Calculated properties

Within transition-state theory on r2SCAN+rVV10 (no better than guessing on published processes), the initial uptake of MoO2Cl2 after the inhibitor benzotriazole (100 Pa; a layer with a one-molecule gap in each cell wherever it stays) on uncovered Mo(110) vs. NH2/NH-terminated amorphous Si3N4 (4.3 and 4.3 per nm² respectively) (precursor partial pressure 10 Pa) (remark: this method missed its lab check on sticking probabilities; first steps on ideal surfaces, not a film's selectivity; one patch of a glass that a learned potential made; the limits are for a further step that takes 1 s or no time; the slab has a lower form; this approach missed its lab check on selectivity; uptake on Mo(110) may be too high; uptake on Si3N4 may be too low) is found to have a log10 uptake-rate ratio, Mo(110) over Si3N4, at 250 °C (lower bound) of 5.7, a log10 uptake-rate ratio, Mo(110) over Si3N4, at 400 °C (lower bound) of 5.4, a log10 uptake-rate ratio, Mo(110) over Si3N4, at 550 °C (lower bound) of 5.1, an upper bound for the uptake rate on Mo(110) relative to that on Si3N4, as log10, at 250 °C of 9.4, an upper bound for the uptake rate on Mo(110) relative to that on Si3N4, as log10, at 400 °C of 8.2 and an upper bound for the uptake rate on Mo(110) relative to that on Si3N4, as log10, at 550 °C of 7.4.